r2SCAN gives tetragonal PtCo2Ti [P4/mmm, #123] an absorption of a small sphere in water (400 to 700 nm) of 7.4 μm²/μm³ and an absorption of a small sphere in water (700 to 1350 nm) of 1.9 μm²/μm³. r2SCAN gives orthorhombic InAu3Ag4 [Immm, #71] an absorption of a small sphere in water (400 to 700 nm) of 29 μm²/μm³ and an absorption of a small sphere in water (700 to 1350 nm) of 1.2 μm²/μm³. r2SCAN gives orthorhombic In3Zn2Ca2 [Cmcm, #63] an absorption of a small sphere in water (400 to 700 nm) of 14 μm²/μm³ and an absorption of a small sphere in water (700 to 1350 nm) of 6.1 μm²/μm³. r2SCAN predicts that orthorhombic AuCu6Pt5 [Cmmm, #65] has an absorption of a small sphere in water (400 to 700 nm) of 17 μm²/μm³ and an absorption of a small sphere in water (700 to 1350 nm) of 4.3 μm²/μm³. r2SCAN predicts that tetragonal Al2Zn2La [P4/nmm, #129] has an absorption of a small sphere in water (400 to 700 nm) of 12 μm²/μm³ and an absorption of a small sphere in water (700 to 1350 nm) of 5.0 μm²/μm³. r2SCAN gives tetragonal BiZn4Au3Sr2 [P-4m2, #115] an absorption of a small sphere in water (400 to 700 nm) of 19 μm²/μm³ and an absorption of a small sphere in water (700 to 1350 nm) of 4.6 μm²/μm³. r2SCAN+rVV10 gives rhombohedral In2AuTe [R-3m, #166] an absorption of a small sphere in water (400 to 700 nm) of 15 μm²/μm³ and an absorption of a small sphere in water (700 to 1350 nm) of 3.5 μm²/μm³. r2SCAN gives monoclinic Zn6Pt5Rh [P2/m, #10] an absorption of a small sphere in water (400 to 700 nm) of 20 μm²/μm³ and an absorption of a small sphere in water (700 to 1350 nm) of 5.5 μm²/μm³. r2SCAN predicts that cubic Ag7Cr [Fm-3m, #225] has an absorption of a small sphere in water (400 to 700 nm) of 32 μm²/μm³ and an absorption of a small sphere in water (700 to 1350 nm) of 2.4 μm²/μm³. r2SCAN gives orthorhombic Ru3NbSc2 [Cmmm, #65] an absorption of a small sphere in water (400 to 700 nm) of 9.4 μm²/μm³ and an absorption of a small sphere in water (700 to 1350 nm) of 4.6 μm²/μm³. r2SCAN+U gives LaMnO3 [R-3c] an absorption of a small sphere in water (400 to 700 nm) of 9.1 μm²/μm³ and an absorption of a small sphere in water (700 to 1350 nm) of 21 μm²/μm³. r2SCAN gives orthorhombic ZrYSi2 [Amm2, #38] an absorption of a small sphere in water (400 to 700 nm) of 13 μm²/μm³ and an absorption of a small sphere in water (700 to 1350 nm) of 6.2 μm²/μm³. r2SCAN gives ScRuPdAl [F-43m] an absorption of a small sphere in water (400 to 700 nm) of 17 μm²/μm³ and an absorption of a small sphere in water (700 to 1350 nm) of 6.2 μm²/μm³. r2SCAN predicts that tetragonal Al2Ga2La [P4/nmm, #129] has an absorption of a small sphere in water (400 to 700 nm) of 11 μm²/μm³ and an absorption of a small sphere in water (700 to 1350 nm) of 4.0 μm²/μm³. r2SCAN gives Rh6CuGa5 [Cmmm] an absorption of a small sphere in water (400 to 700 nm) of 15 μm²/μm³ and an absorption of a small sphere in water (700 to 1350 nm) of 6.0 μm²/μm³. r2SCAN gives orthorhombic IrMg2Ca [Pnma, #62] an absorption of a small sphere in water (400 to 700 nm) of 22 μm²/μm³ and an absorption of a small sphere in water (700 to 1350 nm) of 5.7 μm²/μm³.